Computed values

| formula | space group | system | method | remark | result |
|---|---|---|---|---|---|
| H-terminated Si$_{0.5}$Ge$_{0.5}$(100)-(2×1) (one H per dimer atom) | - | band of the Hf-N stretch of N bonded to two C and Hf (mixed with the rock of CH3 bonded to C; 2 modes per cell) at the reacting site after the step Si-H* + Hf(NEtMe)4 → Si-Hf(NEtMe)3* + HNEtMe, supercell cross-section 1.2 nm² | rev-vdW-DF2 | not checked against measurements; one random arrangement of the alloy; the product may have lower forms | IR band intensity per simulation cell (electric field along the surface normal) 1.1 km/mol |
| tetragonal Al$_3$Nb | No. 139 | vacancy-mediated migration of scandium, Al-site substitutional–vacancy pair, vacancy also on the Al site | optB86b-vdW on r2SCAN geometries | not checked against measurements; activation energies built on it missed their lab check | E$_m$ in the (001) plane 1.16 eV; upper bound on the migration barrier for three-dimensional diffusion 1.61 eV; E$_{saddle}$,max (solute hops) − E$_{min}$ (solute–vacancy pair) 0.30 eV |
| BaF2(111) | - | reaction Ba(NMe2)* + F* + HNMe2(g) → Ba(NMe2)2* + HF(g) at a top Ba atom (originally bonded to 7 F), 1.48 nm² cell | r2SCAN+rVV10 | not checked against measurements | reaction energy for uptake of the ligand 2.19 eV |
| In_Al point defect close to the interface of amorphous Al$_2$O$_3$ on amorphous InGa$_3$Zn$_2$O$_8$ | - | 5.2 Å into the amorphous Al2O3 from interface 1, at a site bonded to 6 O, Fermi level at the VBM of amorphous InGa3Zn2O8, against tetragonal In and fcc Al | HSE06 hybrid DFT | one site in one model; a hybrid's energy for a metal is a doubtful reference; not checked against measurements | defect formation energy E$_f$ for q = 0 4.91 eV |